When a fluorine substitutional on oxygen in scheelite-type calcium selenate (1 in every 16 substituted) is calculated with r2SCAN+D3(BJ), the net spin moment of the cell is 1 μB and the largest spin moment on one atom is 0.171 μB.

When a neutral Al vacancy (site 3 of 3) in LiAl5O8 (Pmna) (28-atom cell) is calculated with r2SCAN, the net spin moment of the cell is 3 μB and the largest spin moment on one atom is 0.436 μB.

When a germanium substitutional on gallium (site 1 of 4) in ordered GaSe<sub>0.75</sub>S<sub>0.25</sub> (P3m1, #156) (1 in every 16 substituted) is calculated with PBE+D3(BJ) (remark: doubtful: the moment doesn't fit the electron count, so bands are partly filled on this k-mesh), the net spin moment of the cell is 0.759 μB and the largest spin moment on one atom is 0.080 μB.

When a niobium substitutional on titanium (5-fold site) in O<sub>9</sub>Pb<sub>3</sub>Ti<sub>2</sub>Zr (Pm, #6) (1 in every 4 substituted) is calculated with HSE06 (remark: doubtful), the net spin moment of the cell is 0.009 μB and the largest spin moment on one atom is 0.012 μB.

When neutral aluminum on the phosphorus site (site 2 of 6) in AlGa<sub>4</sub>InP<sub>6</sub> (P3m1, #156) (supercell size: 36 atoms) is calculated with LDA (remark: doubtful), the net spin moment of the cell is 0.238 μB and the largest spin moment on one atom is 0.022 μB.

When a bismuth substitutional on tin in S<sub>3</sub>SeSnTi (P3m1, #156) (1 in every 4 substituted) is calculated with r2SCAN (remark: doubtful: the moment doesn't fit the electron count, so bands are partly filled on this k-mesh), the net spin moment of the cell is 0.556 μB and the largest spin moment on one atom is 0.046 μB.

We ran PBE+D3(BJ) on a carbon substitutional on nitrogen in Al<sub>3</sub>NO<sub>3</sub> (R-3m, #166) (1 in every 4 substituted) and found that its net spin moment of the cell is 1 μB and its largest spin moment on one atom is 0.360 μB.

We ran PBE+U+D3(BJ) on a nitrogen substitutional on oxygen (site 2 of 5) in poitevinite (CuH<sub>2</sub>O<sub>5</sub>S) (x_N = 10%) (remark: doubtful) and found that its net spin moment of the cell is 1 μB and its largest spin moment on one atom is 0.745 μB.

When a carbon substitutional on nitrogen in beta-NOTa (P2<sub>1</sub>/c, #14) (1 in every 8 substituted) is calculated with PBEsol (remark: doubtful: the moment doesn't fit the electron count, so bands are partly filled on this k-mesh), the net spin moment of the cell is 0.894 μB and the largest spin moment on one atom is 0.202 μB.

We ran rVV10 on a neutral vacant scandium site (site 2 of 2) in O<sub>6</sub>PbSc<sub>2</sub>Sn (R3, #146) (supercell size: 30 atoms) and found that its net spin moment of the cell is 0.911 μB and its largest spin moment on one atom is 0.193 μB.

We ran PBEsol on a phosphorus substitutional on oxygen (site 1 of 2) in manganese chromite (I4<sub>1</sub>md, #109) (1 in every 16 substituted) and found that its net spin moment of the cell is 1 μB and its largest spin moment on one atom is 4.215 μB.

We ran LDA on N substituting for O (next to 1 Ge and 2 Sn) in SnGeO4 (P2/c) (1 in 16) and found that its net spin moment of the cell is 1 μB and its largest spin moment on one atom is 0.906 μB.

When a neutral vacant boron site in kotoite (B<sub>2</sub>Mg<sub>3</sub>O<sub>6</sub>) (supercell size: 44 atoms) is calculated with PBEsol, the net spin moment of the cell is 2.999 μB.

We ran LDA on a neutral vacant niobium site in NbO<sub>5</sub>Ta (Pm, #6) (supercell size: 28 atoms) (remark: doubtful: the moment doesn't fit the electron count, so bands are partly filled on this k-mesh) and found that its net spin moment of the cell is 0.554 μB and its largest spin moment on one atom is 0.234 μB.

When a neutral vacant arsenic site (site 2 of 7) in Al<sub>2</sub>As<sub>7</sub>Ga<sub>5</sub> (Cm, #8) (supercell size: 42 atoms) is calculated with r2SCAN (remark: doubtful), the net spin moment of the cell is 0.333 μB and the largest spin moment on one atom is 0.038 μB.

We ran rVV10 on a bismuth substitutional on germanium in germanium disulfide (C2/m, #12) (1 in every 12 substituted) (remark: doubtful: the cell isn't fully relaxed) and found that its net spin moment of the cell is 1 μB and its largest spin moment on one atom is 0.130 μB.